* triclinic AgCoF6 [P-1, triclinic], (12-1) surface, 0.5 F (out of AgCoF2) termination above 0.5 F (out of 2 F), 0.5 F (out of 2 F), half a plane of AgCoF2, 1.5 F (out of 2 F), 1.5 F (out of 2 F), AgCoF1.5 (out of AgCoF2) and 2 F: r2SCAN+U+rVV10 half the trace of the surface stress tensor (tensile positive) 0.0 N/m
* K2AgAs3Se6 [P21/c, monoclinic], Ho atom occupying an Ag lattice site, under the most favorable growth conditions for the defect: r2SCAN+rVV10 with HSE06 band edges (remark: further charges may be stable) formation energy with the Fermi level at midgap 1.88 eV